Simulation summary

* Al2As3Ga8N4P3 in No. 6: vdW-DF-C09 (remark: doubtful: it includes the strain energy of another functional's geometry) energy of mixing from Ga4AlN2P3 and Ga4AlN2As3 in the R3m structure 3.552 meV/atom